Calculated properties

Compound, System, Theory, Remark, Core-level C 1s binding-energy shift (relative to C bonded to 3 H and C in gaseous butanal) [eV], Initial-state part of the C 1s shift (relative to C bonded to 3 H and C in gaseous butanal) [eV], Final-state (screening) part of the C 1s shift (relative to C bonded to 3 H and C in gaseous butanal) [eV]
α-cristobalite SiO2(101) surface with 2.4 OSi(CH3)3 and 2.4 OH groups per nm², "C atom (in C4H8O; bonded to 3 H and C) of reacted butanal (turned into C5H11O (with CH3 from the slab, on Si)), coverage 0.61 per nm²", r2SCAN ΔSCF on r2SCAN+rVV10 geometries, not checked against measurements; one of several forms of this termination; other products may be lower, -0.94, -0.36, -0.58